DFT results

compound & symmetry & method & volume per atom [Å³ per atom] \\
\hline
scandium palladium silicide Sc2PdSi2 & P4/mbm, no. 127 & HSE06 hybrid DFT & 16.8 \\